Simulation summary

AgCuSbS4 (space group Imma), neutral silver monovacancy, periodic cell with 28 atoms by PBEsol+DMFT -> maximum long-time d-shell magnetic moment in the paramagnetic phase 0.076 μ_B, largest instantaneous d-shell magnetic moment 0.553 μ_B
Heusler Co2MnGa by PBEsol+DMFT -> maximum long-time d-shell magnetic moment in the paramagnetic phase 3.299 μ_B, largest instantaneous d-shell magnetic moment 3.510 μ_B
SrNb5O8 (space group P4/m) by PBEsol+DMFT -> maximum long-time d-shell magnetic moment in the paramagnetic phase 0.068 μ_B, largest instantaneous d-shell magnetic moment 1.540 μ_B
RuOs3P2O10 (space group C2/m) by PBEsol+DMFT -> maximum long-time d-shell magnetic moment in the paramagnetic phase 0.044 μ_B, largest instantaneous d-shell magnetic moment 1.049 μ_B, mass enhancement m*/m 1.033
Y2Co2Ga (space group C2/c) by PBEsol+DMFT -> maximum long-time d-shell magnetic moment in the paramagnetic phase 0.238 μ_B, largest instantaneous d-shell magnetic moment 1.451 μ_B, mass enhancement m*/m 1.337
FeSi-type CoSi, gold-on-silicon substitution, on 1 of 16 sublattice sites by PBEsol+DMFT -> maximum long-time d-shell magnetic moment in the paramagnetic phase 0.170 μ_B, largest instantaneous d-shell magnetic moment 1.305 μ_B
WRu2Zn (space group P4/mmm) by PBEsol+DMFT -> maximum long-time d-shell magnetic moment in the paramagnetic phase 0.073 μ_B, largest instantaneous d-shell magnetic moment 1.480 μ_B, mass enhancement m*/m 1.092
Pt4NiGa (space group Cmmm) by PBEsol+DMFT -> maximum long-time d-shell magnetic moment in the paramagnetic phase 0.389 μ_B, largest instantaneous d-shell magnetic moment 1.061 μ_B, mass enhancement m*/m 1.469
Ba6Ni5O15 (space group R32), palladium-on-nickel substitution (site 2 of 3), on 1 of 5 sublattice sites by PBEsol+DMFT -> maximum long-time d-shell magnetic moment in the paramagnetic phase 1.915 μ_B, largest instantaneous d-shell magnetic moment 1.943 μ_B
AlB2-type MnB2, aluminum-on-manganese substitution, on 1 of 8 sublattice sites by PBEsol+DMFT (remark: not the ground state) -> maximum long-time d-shell magnetic moment in the paramagnetic phase 2.446 μ_B, largest instantaneous d-shell magnetic moment 2.928 μ_B
Ca2CoNiO2 (space group I-42m) by PBEsol+DMFT -> maximum long-time d-shell magnetic moment in the paramagnetic phase 1.153 μ_B, largest instantaneous d-shell magnetic moment 1.474 μ_B
NbO (space group Pm-3m), phosphorus-on-oxygen substitution, 16.7% P doping by PBEsol+DMFT -> maximum long-time d-shell magnetic moment in the paramagnetic phase 0.158 μ_B, largest instantaneous d-shell magnetic moment 1.633 μ_B
wurtzite CdS (space group P63mc), Ti substituting for Cd, 5.56% Ti by PBEsol+DMFT -> maximum long-time d-shell magnetic moment in the paramagnetic phase 1.916 μ_B, largest instantaneous d-shell magnetic moment 2.108 μ_B
YMnCo4 (space group F-43m), Fe substituting for Mn, 1 in 4 by PBEsol+DMFT -> maximum long-time d-shell magnetic moment in the paramagnetic phase 3.848 μ_B, largest instantaneous d-shell magnetic moment 3.949 μ_B
Nb2CSe2 (space group P-3m1), two-dimensional (2D) nanosheet, 2-layer-thick film by PBEsol+DMFT -> maximum long-time d-shell magnetic moment in the paramagnetic phase 0.000 μ_B, largest instantaneous d-shell magnetic moment 1.671 μ_B, mass enhancement m*/m 1.056
thortveitite (Sc2Si2O7), copper-on-silicon substitution, 25% Cu doping by PBEsol+DMFT -> maximum long-time d-shell magnetic moment in the paramagnetic phase 0.384 μ_B, largest instantaneous d-shell magnetic moment 0.994 μ_B